cubic RhPtSb (F4̄3m)
functional: r²SCAN
cell volume per atom: 18.6 Å³/atom

tetragonal Co₈Al (I4/mmm)
functional: r²SCAN
Re(ε) at 633 nm: -10
ε_2 at 633 nm: 23